First-principles data

Crystal  Symmetry  Functional  Result
TiMoRu3Co3  #115  r2SCAN  intrinsic resistivity at 300 K 19.8 μΩ-cm
Be5Pd  #216  OFR2  average volume per atom 8.9 Å3/atom